DFT results

(tert-butyl)phosphine adsorbed on dried amorphous SiO2, with strained, exposed Si and 1.4 free OH per nm² (1.45 nm² cell) was studied in transition-state theory on HSE06-D3(BJ)//r2SCAN+rVV10 (remark: not checked against measurements; one patch of a glass that a learned potential made; the slab has a lower form), where its activation energy for molecular desorption from the Arrhenius equation at 250 °C equals 1.23 eV, its log10 of the molecular desorption rate constant in s⁻¹ at 150 °C equals 2.7, its log10 of the molecular desorption rate constant in s⁻¹ at 250 °C equals 5.5, its log10 of the molecular desorption rate constant in s⁻¹ at 350 °C equals 7.4 and its log10 of the molecular desorption rate constant in s⁻¹ at 450 °C equals 8.8.